Calculated properties

compound; symmetry; functional; compression modulus [GPa]
CaMnCl4; No. 13; r²SCAN+U+rVV10; 41
ordered Mg0.5Cd0.5S; No. 122; r²SCAN+rVV10; 62